{"formula": "Fe₃Te₄", "sg": "C2/c", "case": "(110) slab, slab: large", "xc": "r2SCAN", "OH adsorption energy (r2SCAN) [eV]": -0.08}
{"formula": "Ti₂AsH", "sg": "Cmcm", "case": "(130) slab", "xc": "r2SCAN", "OH adsorption energy (r2SCAN) [eV]": -1.85, "r²SCAN ΔE_ads(Cl) [eV]": -2.24, "difference in adsorption energy (Cl minus OH) at the r2SCAN level [eV]": -0.38}
{"formula": "LiNi₈Ga₃O₁₆", "sg": "P4̄m2", "case": "(001) slab, slab: large", "xc": "r2SCAN", "OH adsorption energy (r2SCAN) [eV]": 0.91, "OOH adsorption energy (r2SCAN) [eV]": 3.71, "r2SCAN adsorption energy difference (OH minus OOH) [eV]": -2.79}
{"formula": "PdOsSbTe₃", "sg": "P2₁", "case": "(001) slab, slab: large", "xc": "r2SCAN", "OH adsorption energy (r2SCAN) [eV]": 0.47, "OOH adsorption energy (r2SCAN) [eV]": 3.61, "r2SCAN adsorption energy difference (OH minus OOH) [eV]": -3.14}
{"formula": "LiBiO₃", "sg": "C2/m", "case": "(001) slab, slab: large", "xc": "r2SCAN", "OH adsorption energy (r2SCAN) [eV]": 2.81}
{"formula": "Ag3Hg2Zn2", "sg": "I4/mmm", "case": "(001) surface, slab: large", "xc": "r2SCAN", "OH adsorption energy (r2SCAN) [eV]": 0.53, "OOH adsorption energy (r2SCAN) [eV]": 3.93, "r2SCAN adsorption energy difference (OH minus OOH) [eV]": -3.4}
{"formula": "WPt₁₀Au₄", "sg": "C2/m", "case": "(001) slab, slab: large", "xc": "r2SCAN", "OH adsorption energy (r2SCAN) [eV]": 0.76}
{"formula": "Ti10GaSb6", "sg": "P-31m", "case": "(11-20) surface", "xc": "r2SCAN", "OH adsorption energy (r2SCAN) [eV]": -2.15, "r²SCAN ΔE_ads(Cl) [eV]": -2.37, "difference in adsorption energy (Cl minus OH) at the r2SCAN level [eV]": -0.22}
{"formula": "Ag₃Au₂Zn₂", "sg": "R3̄m", "case": "(0001) slab, slab: large", "xc": "r2SCAN", "OH adsorption energy (r2SCAN) [eV]": 1.00, "OOH adsorption energy (r2SCAN) [eV]": 4.30, "r2SCAN adsorption energy difference (OH minus OOH) [eV]": -3.3}
{"formula": "Sc₅Se₆S₂", "sg": "P2₁", "case": "(001) slab", "xc": "r2SCAN", "OH adsorption energy (r2SCAN) [eV]": -0.54}
{"formula": "RhPd6Ag7Zn6", "sg": "Cm", "case": "(001) surface, slab: large", "xc": "r2SCAN", "OH adsorption energy (r2SCAN) [eV]": -0.37, "OOH adsorption energy (r2SCAN) [eV]": 3.20, "r2SCAN adsorption energy difference (OH minus OOH) [eV]": -3.56}
{"formula": "NiFe₂AsTe₂", "sg": "Pm", "case": "(001) slab", "xc": "r2SCAN", "OH adsorption energy (r2SCAN) [eV]": 0.67}